DFT results

Na3SbTe3 (P2_13), ion: Na, by: vacancy, directions: 1
functional: r2SCAN (on a learned potential's structures, which DFT didn't relax again where its forces were small, with any size correction from that potential's own relaxations)
Em(V_Na) along the lowest-barrier path: 0.36 eV